Calculated properties

At the r²SCAN level, Y3Pt4Si4 [Immm, orthorhombic] shows a ρλ product along the least favorable axis of 23.8 ×10⁻¹⁶ Ω m².

According to r²SCAN+rVV10, Ag2GaSe3 [Cc] has a ρλ product along the least favorable axis of 44.9 ×10⁻¹⁶ Ω m².

According to r²SCAN+rVV10, Y3CTe2 [Immm] has a ρλ product along the least favorable axis of 65.5 ×10⁻¹⁶ Ω m².

According to r²SCAN, YCo2AlC [Cmcm, orthorhombic] has a ρλ product along the least favorable axis of 22.8 ×10⁻¹⁶ Ω m².

At the r²SCAN level, MoGe2 [P6222] shows a ρλ product along the least favorable axis of 513 ×10⁻¹⁶ Ω m².

At the r²SCAN level, ScTi2Ni2 [P4/mbm, tetragonal] shows a ρλ product along the least favorable axis of 19.0 ×10⁻¹⁶ Ω m² and a transport spin polarization Pt of -3 %.

At the r²SCAN level, YScZr2N4 [Imma] shows a ρλ product along the least favorable axis of 13.9 ×10⁻¹⁶ Ω m².

According to r²SCAN+rVV10, TaSe3 [Pmmn] has a ρλ product along the least favorable axis of 320 ×10⁻¹⁶ Ω m².

At the r²SCAN level, CaPd4Ag8 [I4/mmm, tetragonal] shows a ρλ product along the least favorable axis of 15.0 ×10⁻¹⁶ Ω m².

At the r²SCAN level, MgRh2P [Pnma, orthorhombic] shows a ρλ product along the least favorable axis of 33.4 ×10⁻¹⁶ Ω m².

At the r²SCAN level, Pd5Ge2 [C2/c] shows a ρλ product along the least favorable axis of 30.2 ×10⁻¹⁶ Ω m².

At the r²SCAN level, Mg2Au8Sb [C2/m] shows a ρλ product along the least favorable axis of 15.8 ×10⁻¹⁶ Ω m².